Compound  Case  Functional  Remark  Isotropic ⁶⁹Ga hyperfine coupling a [MHz]  Axial ⁶⁹Ga hyperfine coupling b (A∥ = a + 2b) [MHz]
GaN  complex formed by a substitutional Li impurity at the Ga site and a substitutional Sn impurity at the Ga site, charge 0, spin 1/2, about C1 symmetry, nucleus: Ga with 4 N at 1.92 to 1.95 Å, 1.94 Å from the atom with the most spin  r²SCAN on HSE06 geometries  the isotropic part lacks core polarization; in a test radical the isotropic part was over 25% off the all-electron value  -103  -0.71